crystal & space group & case & functional & remark & result \\
\hline
m-zirconium oxide & - & C interstitial, μ$_{tot}$(q = +4) = 0 μB, μ$_{tot}$(q = +3) = 1 μB, q = +4 in a metastable atomic configuration & r²SCAN + one-dimensional multiphonon theory with HSE06 coupling & one charge is never the lowest (negative U); from an extrapolated curve; other routes probably dominate; near or past the s-wave limit, so it only shows fast capture; such values missed their lab check badly, and real capture can be far faster & direct multiphonon capture cross-section at 300 K (electron capture at charge +4) 8.7e-14 cm² \\
rutile SnO2 & P42/mnm & In on Sn's site, net spin 2 μB at charge +1 and 1 μB at charge 0 & DD-r²SCAN + one-dimensional multiphonon theory with HSE06 coupling & from an extrapolated curve; other routes probably dominate; such values missed their lab check badly, and real capture can be far faster & direct multiphonon capture cross-section at 300 K (electron capture at charge +1) 1.4e-24 cm² \\
4H-carborundum & P6$_{3}$mc, #186 & As substitutional on Si complexed with the H interstitial, at the k site of the Si sublattice, magnetization 1 μB (charge state +1) and 0 μB (charge state 0), metastable geometry in charge state +1 & HISS + one-dimensional multiphonon theory with HSE06 coupling & one charge is never the lowest (negative U); other routes probably dominate; such values missed their lab check badly, and real capture can be far faster & direct multiphonon capture cross-section at 300 K (electron capture at charge +1) 1.3e-23 cm² \\
aluminium nitride (AlN) & - & Co substitutional on Al, net magnetization 4 μB (q = 0), 3 μB (q = -1) & HISS + one-dimensional multiphonon theory with HSE06 coupling & from an extrapolated curve; other routes probably dominate; depends on where the coupling is taken; such values missed their lab check badly, and real capture can be far faster & direct multiphonon capture cross-section at 300 K (hole capture at charge -1) 5.9e-21 cm² \\
sapphire (aluminium oxide) & - & N substitutional on O complexed with an O vacancy, μ$_{tot}$(q = +2) = 1 μB, μ$_{tot}$(q = +1) = 0 μB, q = +1 in a metastable atomic configuration & HSE06 + one-dimensional multiphonon theory & depends on where the coupling is taken; such values missed their lab check badly, and real capture can be far faster & direct multiphonon capture cross-section at 300 K (hole capture at charge +1) 4.2e-18 cm²; direct multiphonon capture cross-section at 150 K (hole capture at charge +1) 5.4e-19 cm²; direct multiphonon capture cross-section at 450 K (hole capture at charge +1) 1.1e-17 cm²; direct multiphonon capture coefficient at 300 K (hole capture at charge +1) 3.4e-11 cm³/s; activation energy of the capture cross-section near 300 K (hole capture at charge +1) 0.07 eV \\
zinc(II) selenide (ZnSe) & - & Ti substitutional on Zn, net magnetization 1 μB (q = +1), 2 μB (q = 0) & r²SCAN + one-dimensional multiphonon theory with HSE06 coupling & other routes probably dominate; depends on where the coupling is taken; such values missed their lab check badly, and real capture can be far faster & direct multiphonon capture cross-section at 300 K (electron capture at charge +1) 2.1e-18 cm² \\
low quartz (silicon dioxide) & - & C substitutional on O complexed with the K interstitial, net magnetization 1 μB (q = 0), 0 μB (q = -1) & HSE06 + one-dimensional multiphonon theory & other routes probably dominate; such values missed their lab check badly, and real capture can be far faster & direct multiphonon capture cross-section at 300 K (electron capture at charge 0) 1.3e-24 cm²; direct multiphonon capture cross-section at 450 K (electron capture at charge 0) 7.3e-24 cm²; direct multiphonon capture coefficient at 300 K (electron capture at charge 0) 2.2e-17 cm³/s; activation energy of the capture cross-section near 300 K (electron capture at charge 0) 0.08 eV \\
elemental silicon (Si) & - & substitutional Pt dopant complexed with the C interstitial, μ$_{tot}$(q = 0) = 0 μB, μ$_{tot}$(q = -1) = 1 μB, q = 0 in a metastable atomic configuration & HSE06 + one-dimensional multiphonon theory & the same atoms are lower as another defect; a lower electronic state was found; the carrier changes its orbital on the way; from an extrapolated curve; near or past the s-wave limit, so it only shows fast capture; such values missed their lab check badly, and real capture can be far faster & direct multiphonon capture cross-section at 300 K (hole capture at charge -1) 3.7e-13 cm²; direct multiphonon capture cross-section at 150 K (hole capture at charge -1) 9.7e-13 cm²; direct multiphonon capture cross-section at 450 K (hole capture at charge -1) 2.1e-13 cm²; direct multiphonon capture coefficient at 300 K (hole capture at charge -1) 5.7e-06 cm³/s; activation energy of the capture cross-section near 300 K (hole capture at charge -1) -0.04 eV \\